DFT results

A (112̄0) slab of ScRbO₂ in R3̄m (8.0 Å thin film) was studied in PBE (remark: doubtful: it includes the strain energy of another functional's geometry), where its surface energy equals 0.67 J m⁻².
Within PBE, neutral V_O (next to 2 Al and 2 Co) in AlCo₂O₄ in Imma (28-atom host supercell) is found to have a computed largest spacing between adjacent energy levels near the Fermi level of 0.254 eV and a computed HOMO-LUMO gap of 0.254 eV.